| formula | symmetry | theory | shear modulus μ [GPa] | E-modulus [GPa] | Poisson's ratio | theoretical density [g/cm³] | bulk modulus (K) [GPa] | universal anisotropic index |
|---|---|---|---|---|---|---|---|---|
| LiN₃O₄·2H₂O | C2/c | r²SCAN+rVV10 | 12.0 | 30.9 | 0.28 | 1.92 | 21.7 | 1.9 |
| Ca6RhSb2 | P-62m | r²SCAN+rVV10 | 24.5 | 61.5 | 0.26 | 3.73 | 41.8 | 0.05 |
| Ba2YPtO6 | Fm-3m | DFT (r2SCAN) | 77.4 | 198 | 0.28 | 7.43 | 148 | 0.36 |
| ScPd₂ | C2/m | DFT (r2SCAN) | 51.5 | 138 | 0.34 | 8.70 | 142 | 0.94 |
| LaZrTa₃O₁₁ | C2 | DFT (r2SCAN) | 64.6 | 172 | 0.33 | 7.36 | 171 | 1.2 |
| Y4NiPd3 | Pm | DFT (r2SCAN) | 26.5 | 72.1 | 0.36 | 7.01 | 86.1 | 0.74 |
| C13H11CuN3O5S | P1 | r²SCAN+rVV10 | 5.3 | 13.9 | 0.32 | 1.81 | 12.1 | 1.3 |
| YTa₂B₆ | P6/mmm | DFT (r2SCAN) | 211 | 499 | 0.18 | 9.63 | 259 | 0.27 |
| CuNiAsS2 | Cmc21 | DFT (r2SCAN) | 42.8 | 113 | 0.32 | 5.43 | 107 | 0.81 |
| C₁₆H₃₀N₂O₄ | C2 | r²SCAN+rVV10 | 5.5 | 14.0 | 0.28 | 1.23 | 10.5 | 2.2 |
| NbWB₂ | Pmc2₁ | DFT (r2SCAN) | 197 | 488 | 0.24 | 11.4 | 314 | 0.16 |
| Y2HfNiCu2Al3 | Amm2 | DFT (r2SCAN) | 48.4 | 126 | 0.30 | 6.47 | 103 | 1.6 |